{"formula": "clean Cu(111) vs. amorphous HfO2 with 6.7 OH/nm²", "case": "initial uptake of (cyclopentadienyl)tris(dimethylamido)hafnium after the inhibitor methanesulfonic acid (100 Pa; a full layer wherever it stays), precursor pressure at the surface 10 Pa", "xc": "transition-state theory on rev-vdW-DF2//r²SCAN+rVV10 (no better than guessing on published processes)", "remark": "this method missed its lab check on sticking probabilities; first steps on ideal surfaces, not a film's selectivity; one patch of a glass that a learned potential made; the limits are for a further step that takes 1 s or no time; this approach missed its lab check on selectivity; uptake on Cu(111) is rough; uptake on HfO2 is rough", "minimum log10 ratio of the uptake rate on Cu(111) to that on HfO2 at 150 °C": 6.3, "upper end of the range of log10(rate on Cu(111) / rate on HfO2) for uptake at 150 °C": 7.5}